DFT results

α-Al2O3 (space group R-3c), Ca on Al's site next to Ge on Al's site, charge +1, spin 1/2, about C1 symmetry, nucleus: Ca with 6 O at 2.06 to 2.37 Å, part of the defect, 4.08 Å from the atom with the most spin / DD-PBE0 on HSE06 geometries / quadrupole coupling constant e²qQ/h of ⁴³Ca -5.44 MHz / spin density integrated over the atom's Voronoi cell 0.015 electrons